Calculated properties

[RPBE//r2SCAN+rVV10] I-adsorbed Rh(100) (θ = 3.5 I/nm², initially adsorbate-free surface), surface unit cell of 1.15 nm² (remark: r2SCAN+rVV10 missed its lab check on level shifts; r2SCAN+rVV10's magnetism here may be an artefact): work function = 4.04 eV, work function change relative to the unmodified surface = -0.89 eV
[r2SCAN+rVV10] N-adsorbed Al(100) (θ = 3.1 N/nm², initially adsorbate-free surface), surface unit cell of 1.27 nm² (remark: a rebuilt layer, which a real surface needn't reach; this method missed its lab check on level shifts): work function = 4.28 eV, work function change relative to the unmodified surface = -0.14 eV